Computed values

Calculations on Ge4Pb3SiSn8 (space group P3m1) with DFT (PBEsol) yield an average volume per atom of 32 Å^3/atom.
Calculations on Mo-site In in ordered W0.5Mo0.5Te2 (space group P-6m2) (1 in every 4 substituted) with mBJ (remark: doubtful) yield a M_tot per cell of 0.333 μ_B and a largest atomic spin magnetic moment of 0.148 μ_B.